DFT results

Calculations on Si: the Si(001) surface with 3 Al and 1 O added, structure cd44dc with r2SCAN meta-GGA yield an E_rel (start = 0) of -0.96 eV.